Simulation summary

* hydroxyl-covered monoclinic ZrO2(-111) with a bridging OH density of 4.5 × 10¹⁴ cm⁻², surface Zr atom (bonded to 6 O; 1.4 Å below the adsorbate-free surface's top heavy atom) beside the adsorbed product of the step O-H* + O-Hf(C5H5)(NMe2)2* → (O)2Hf(C5H5)(NMe2)* + HNMe2 (earlier: HfCp(NMe2)3 binds at O-H and loses NMe2 as HNMe2), coverage 0.75 per nm²: HSE06 ΔSCF on r2SCAN+rVV10 geometries (remark: its lab check passed, but had no case like this; its calibration, in a metal, may not carry over; the product may have lower forms; less sure for a transition metal in a compound) binding energy Eb of the zirconium 3d5/2 level with respect to the vacuum level of the surface without adsorbates (calibrated to one measured line) 186.47 eV